Simulation summary

Crystal; Symmetry; System; Method; Remark; ΔEB(In 3d) relative to the same site in the perfect lattice [eV]; ΔEB(In 3d) relative to the perfect-crystal In site average [eV]
InGaZnO4; P2/m; Li on Zn's site next to a vacancy of O, Ga and Zn ordered in rows, charge +1, on the O site with 1 Zn at 1.98 Å and 3 In at 2.15 to 2.17 Å, atom: In with 5 O at 2.10 to 2.21 Å, 2.4 Å from the defect; PBEsol ΔSCF on r2SCAN geometries; such values missed their lab check, which had only other elements; 0.69; 0.67